{"formula": "InGaZnO₄ in the amorphous phase", "case": "O atom (bonded to 1 In, 1 Ga and 2 Zn; 3.89 Å from the defect) at an O vacancy (charge +2; the missing O was bonded to 2 Ga and 1 Zn; nearest metals Ga at 2.1 Å, Zn at 2.2 Å, Ga at 2.6 Å, Zn at 3.0 Å and In at 3.2 Å)", "xc": "LAK on r2SCAN geometries", "remark": "such values missed their lab check; a learned potential made the glass", "C_Q(¹⁷O) [MHz]": 0.66}
{"formula": "amorphous Ga2O3", "case": "O atom (bonded to 3 Ga; 3.48 Å from the defect) at an O vacancy holding one H (charge -1; as H on metal; the missing O was bonded to 3 Ga; nearest metals Ga at 1.3 Å, Ga at 1.8 Å, Ga at 2.5 Å, Ga at 3.0 Å and Ga at 3.1 Å)", "xc": "HSE06 on r2SCAN geometries", "remark": "such values missed their lab check; a learned potential made the glass; metals trap two of the electrons, and in HSE06 such forms are almost never as stable as charge +1", "C_Q(¹⁷O) [MHz]": 6.24}